## gaseous YH(NEtMe)2, name: bis(ethylmethylamido)hydridoyttrium
ωB97M-V//ωB97X-D3(BJ) results
yttrium 5s content of the orbital containing the added electron in the relaxed negative ion: 37 %
yttrium 4d content of the orbital containing the added electron in the relaxed negative ion: 25 %
hydrogen 1s content of the orbital containing the added electron in the relaxed negative ion: 4 %
share of the attached electron's orbital in the relaxed anion not accounted for by the isolated atoms' occupied shells: 30 %
RMS orbital radius of the additional electron in the relaxed negative ion: 2.7 Å